Ca₃Co(CN)₃ (P6₃/m) by DFT-r2SCAN → mean net atomic charge of Ca from Bader analysis 1.53 e, mean net atomic charge of Co from Bader analysis 0.06 e, mean net atomic charge of C from Bader analysis 0.13 e, mean net atomic charge of N from Bader analysis -1.68 e
Ca3MgZn (Cmcm) by DFT-r2SCAN → mean net atomic charge of Ca from Bader analysis 1.15 e, mean net atomic charge of Mg from Bader analysis -1.43 e, mean net atomic charge of Zn from Bader analysis -2.01 e
LaRhH4 (Immm) by DFT-HSE06 → theoretical band gap Eg 1.08 eV
Rb3UCl7 (Cm) by r²SCAN+U → mean Bader atomic volume of rubidium 28.8 Å3, mean Bader atomic volume of uranium 18.8 Å3, mean Bader atomic volume of chlorine 34.6 Å3
Hf3Mn2In3 (P-62m) by DFT-r2SCAN → Hf 5d partial density of states at the Fermi level per eV per Hf atom 0.64, Mn 3d partial density of states at the Fermi level per eV per Mn atom 0.70, In 5s partial density of states at the Fermi level per eV per In atom 0.024, In 5p partial density of states at the Fermi level per eV per In atom 0.17
La2AuGa7 (P-4m2) by DFT-r2SCAN → ε2^inter(3 eV) 18, ε2^inter(5 eV) 7.2
MoTe₄Br (P1̄) by r²SCAN+rVV10 shifted to the HSE06 gap → theoretical absorption threshold measured from the band-gap energy 0.08 eV, threshold energy for direct absorption of 10 per micrometer 1.94 eV, direct contribution to the absorption coefficient at 589 nm 17 per μm, ideal PCE at 0.5 μm absorber thickness (direct transitions only) 30.3 %
Ba₄Sn₃MoO₁₂ (I4/mmm) by r²SCAN+U → shortest Mo–O bond length 2.03 Å, shortest Sn–O bond length 2.04 Å, shortest Ba–O bond length 2.91 Å
CaNbF₆ (C2) by DFT-r2SCAN → net magnetic moment μ 0.12 μB per atom
Sc2RhGe3 (Cm) by DFT-r2SCAN → N(EF) 0.51 per eV per atom
YHfCoAs₂ (P6₃mc) by DFT-r2SCAN → Y 4d orbital occupancy per atom 2.2, Hf 5d orbital occupancy per atom 3.1, occupied Hf 5d band center relative to the valence band maximum -3.38 eV, Co 3d orbital occupancy per atom 8.0, occupied Co 3d band center relative to the valence band maximum -2.02 eV, As 4s orbital occupancy per atom 1.5
AgIrCl₂F₄ (C2/m) by DFT-r2SCAN → Ag 4d partial density of states at the Fermi level per eV per Ag atom 0.46, Ir 5d partial density of states at the Fermi level per eV per Ir atom 1.22, Cl 3p partial density of states at the Fermi level per eV per Cl atom 0.42, F 2p partial density of states at the Fermi level per eV per F atom 0.11